Computed values

r2SCAN with HSE06 band edges run on In3Zr/a-Al2O3 (remark: a learned potential made the glass; doubtful) finished: hole barrier = 4.397 eV
r2SCAN run on TaTi on amorphous ZrO2 (remark: a learned potential made the glass) finished: work function of the parted electrode = 3.673 eV, unrelaxed work of separation = 4.268 J/m²
r2SCAN+rVV10 run on Sr (0001)/GeSe (001) interface (remark: this method failed a lab check: work of separation) finished: work of separation = 3.43 J/m²
r2SCAN+rVV10 run on 1L-ZrSe2/1L-HfSe2 finished: binding energy = 13.79 meV/Å², spacing = 3.423 Å, interface dipole = 0.032 eV
r2SCAN+rVV10 run on SrCaSn (100)/ZnSb2O6 (101) interface finished: work of separation = 2.57 J/m², shortest distance across = 2.06 Å, interface dipole = -3.53 eV
r2SCAN run on dilute alloy of Ca in Cu finished: slope of the stacking-fault energy = -4.322 mJ/m² per at.%, stacking-fault energy of the pure metal = 51.074 mJ/m², volume added per dissolved atom = 14.247 Å³
r2SCAN+rVV10 with HSE06 band edges run on I-42d CdGeAs2(100) on Pm-3m Mg3NF3(100) finished: valence offset (film less substrate) = 2.72 eV, conduction offset (film less substrate) = -2.30 eV
r2SCAN+rVV10 with HSE06 band edges run on Fm-3m Co2FeAl(110) on Fd-3m MgAl2O4(110) (remark: this method failed a lab check: a barrier's change between two metals on one substrate) finished: electron barrier = 3.34 eV, hole barrier = 3.93 eV
r2SCAN+rVV10 with dielectric-dependent hybrid r2SCAN band edges run on I-42d AgGaS2(103) on I-42d CuInSe2(103) (remark: not checked against measurements) finished: valence offset (film less substrate) = -0.93 eV, conduction offset (film less substrate) = 0.95 eV
r2SCAN with HSE06's opening run on amorphous SiO2/largely crystalline HfO2 with a layer of Y-Rb oxide containing 75% Y and 25% Rb (remark: a learned potential made the glass) finished: computed slab gap = 4.774 eV
r2SCAN+rVV10 run on LaSn3 (100)/GeS (001) interface (remark: this method failed a lab check: work of separation) finished: work of separation = 0.70 J/m²
r2SCAN+rVV10 with HSE06 band edges run on K3AuO (110) contacted by YNi2 (110) (remark: this method failed a lab check: a barrier's change between two metals on one substrate) finished: electron barrier = 0.00 eV, hole barrier = 1.41 eV
r2SCAN with HSE06 band edges run on WGe2 on 3C-SiC(110) (remark: this method failed its lab check) finished: electron barrier = 0.50 eV, hole barrier = 1.72 eV
r2SCAN+rVV10 run on Au (111)/CrB-type NbB (111) finished: work of separation = 2.80 J/m², work of adhesion (at most twice the metal's surface energy) = 2.45 J/m², contact angle = 0 degrees, spacing = 2.18 Å
r2SCAN with HSE06 band edges run on Eu on Cd2SeTe(001) (remark: this method failed a lab check: a barrier's change between two contacts on one III–V crystal; this method failed a lab check: a barrier's change between two nitrides or other such compounds on Si or Ge) finished: electron barrier = -0.53 eV, hole barrier = 1.63 eV
r2SCAN+rVV10 run on rhombohedral Ga2O3 (0001)/RuAl (111) interface, which rearranged (remark: carriers leaked into the film; an idealized interface; this method failed its lab check) finished: inverse interface capacitance with frozen ions = 0.1 m²/F, added equivalent oxide thickness with frozen ions = 0.0 Å